{"compound": "Si4SnGe3", "space_group": "No. 215", "method": "PET-OMAD-S (machine-learned potential)", "polycrystalline transverse sound velocity [km/s]": 3.170, "Debye temperature from elastic constants [K]": 371.0}
{"compound": "WMo3S5Se3", "space_group": "No. 6", "system": "Cl-on-Se substitution (ClSe) (next to 3 Mo), substituted fraction x = 1/6", "method": "PBE+D3(BJ)", "remark": "doubtful", "net μ_spin per cell [μB]": 0.217, "maximum site-projected spin moment [μB]": 0.048}
{"compound": "Rh", "system": "(311) film, about 11 Å thick, with Ru for the outermost Rh", "method": "PBE", "E_vac − EF [eV]": 4.7}
{"compound": "VCrP2Se8", "space_group": "C2", "system": "sheet, 1 layer", "method": "LDA", "DOS within ~0.2 eV of EF [states/eV per atom]": 0.511, "spin polarization around the Fermi energy [%]": 77.04, "maximum site-projected spin moment [μB]": 2.796}
{"compound": "CsMn2P2", "space_group": "I4/mmm", "system": "neutral P vacancy, 25-atom cell", "method": "PBEsol", "DOS within ~0.4 eV of EF [states/eV per atom]": 0.669, "spin polarization around the Fermi energy [%]": -51.67, "net μ_spin per cell [μB]": 19.91, "maximum site-projected spin moment [μB]": 2.332}
{"compound": "NbTiN2", "space_group": "P-3m1", "system": "(10-10) surface, 5.0 Å film", "method": "PBEsol", "E_vac − EF [eV]": 4.1}
{"compound": "Ti-Pd compound Ti2Pd3", "space_group": "No. 63", "system": "(001) surface plane, thickness t = 6.8 Å", "method": "r2SCAN", "remark": "doubtful: it includes the strain energy of another functional's geometry", "γ_surf [J m-2]": 1.7}
{"compound": "KIF4", "space_group": "Fmmm", "system": "Te substituting for I, 1 in 4", "method": "r2SCAN", "lattice parameter a [angstrom]": 8.762, "lattice parameter b [angstrom]": 8.940, "volume change per atom [%]": -0.406}